Computed values

optB86b-vdW predicts that TaS2 (R3m) has a ΔEf of -1.12 eV/atom. Experiment gives TaS2 (phase not stated) a formation enthalpy of -84.6 kcal/mol (298 K).